Computed values

compound	symmetry	case	method	a-axis length [Å]	length of lattice vector b [Å]	c lattice constant [Å]	D_calc [g cm⁻³]	avg. NN distance r_NN [Å]	minimum first-shell coordination distance d_min of In [Å]
AsIn₆P₅	C222, No. 21	+1% (001) biaxial strain	DFT (PBEsol)	5.969	17.89	5.845	4.887	2.559	2.553